| Compound | Space group | Theory | D(E_F) with spin-orbit interaction [per eV per atom] |
|---|---|---|---|
| Sb₃Se₄ | C2/m | r²SCAN+rVV10 | 0.29 |
| Ni₂AuSn₄ | R-3m | DFT (r2SCAN) | 0.36 |